Calculated properties

- Ag₂PbTe₄Zn in I4̄2m: PBEsol formation energy -0.1 eV atom⁻¹
- HfInTi in P4/nmm: optB88-vdW DOS within ~0.2 eV of EF 0.965 states/eV per atom
- Ge₂SSeTe₂ in P3m1: r2SCAN DOS within ~0.4 eV of EF 0.463 states/eV per atom
- CV₂ in P3̄m1, uniaxial [112̄0] strain of +1.2%: GFN1-xTB (tight binding) lowest optical phonon frequency at Γ (imaginary shown as negative) 146.7 cm^-1
- N₃Ta₂Ti in P6̄2c: PET-OMat-S (machine-learned potential) formation energy -1.3 eV atom⁻¹
- C₃FN in P2₁/m: LDA (remark: doubtful: it includes the strain energy of another functional's geometry) formation energy 0.5 eV atom⁻¹
- Ag₂O₃ in Fdd2: PBE0 theoretical minimum direct energy gap 2.645 eV
- Co₂NiRuSi₈ in P4/mmm: r2SCAN formation energy -0.4 eV atom⁻¹